Simulation summary

HSE06 hybrid DFT predicts that AgCd2AlS4 (space group I-42m) has a lattice thermal conductivity along the a axis at 300 K from the Boltzmann transport equation with HSE06 of 2.95 W/(m K), a lattice thermal conductivity along the b axis at 300 K from the Boltzmann transport equation with HSE06 of 2.95 W/(m K), a HSE06 lattice thermal conductivity κ<sub>lat</sub> in the c direction at 300 K from the phonon Boltzmann equation of 2.79 W/(m K), a phonon MFP at 50% of cumulative κ<sub>L</sub> at 300 K from the HSE06 Boltzmann transport equation of 117.1 nm, an average isotopically pure lattice thermal conductivity at 300 K (BTE, HSE06) of 2.91 W/(m K) and a proportion of heat-carrying phonon scattering due to 4-phonon interactions at 300 K (Peierls-Boltzmann equation, HSE06 hybrid functional) of 24.2 %. HSE06 hybrid DFT gives LiNi<sub>3</sub>O<sub>4</sub> (space group C2/m) (remark: without scattering by spins) a lattice thermal conductivity along the a axis at 300 K from the Boltzmann transport equation with HSE06 of 8.64 W/(m K), a lattice thermal conductivity along the b axis at 300 K from the Boltzmann transport equation with HSE06 of 10.47 W/(m K), a HSE06 lattice thermal conductivity κ<sub>lat</sub> in the c direction at 300 K from the phonon Boltzmann equation of 10.88 W/(m K), an average isotopically pure lattice thermal conductivity at 300 K (BTE, HSE06) of 10.05 W/(m K) and a lattice thermal conductivity along the most conductive direction at 300 K from the Boltzmann transport equation with HSE06 of 11.24 W/(m K). HSE06 hybrid DFT predicts that orthorhombic lanthanum scandium oxide (space group Pnma) has a lattice thermal conductivity along the a axis at 300 K from the Boltzmann transport equation with HSE06 of 4.57 W/(m K), a lattice thermal conductivity along the b axis at 300 K from the Boltzmann transport equation with HSE06 of 5.08 W/(m K), a HSE06 lattice thermal conductivity κ<sub>lat</sub> in the c direction at 300 K from the phonon Boltzmann equation of 5.40 W/(m K), a phonon MFP at 50% of cumulative κ<sub>L</sub> at 300 K from the HSE06 Boltzmann transport equation of 68.6 nm, an average isotopically pure lattice thermal conductivity at 300 K (BTE, HSE06) of 5.03 W/(m K) and a proportion of heat-carrying phonon scattering due to 4-phonon interactions at 300 K (Peierls-Boltzmann equation, HSE06 hybrid functional) of 9.0 %. HSE06 hybrid DFT gives ordered Ga<sub>0.5</sub>Al<sub>0.5</sub>Sb (space group R3m) a lattice thermal conductivity along the a axis at 300 K from the Boltzmann transport equation with HSE06 of 44.15 W/(m K), a lattice thermal conductivity along the b axis at 300 K from the Boltzmann transport equation with HSE06 of 44.15 W/(m K), a HSE06 lattice thermal conductivity κ<sub>lat</sub> in the c direction at 300 K from the phonon Boltzmann equation of 41.85 W/(m K), a phonon MFP at 50% of cumulative κ<sub>L</sub> at 300 K from the HSE06 Boltzmann transport equation of 992.3 nm, an average isotopically pure lattice thermal conductivity at 300 K (BTE, HSE06) of 44.37 W/(m K) and a proportion of heat-carrying phonon scattering due to 4-phonon interactions at 300 K (Peierls-Boltzmann equation, HSE06 hybrid functional) of 16.8 %.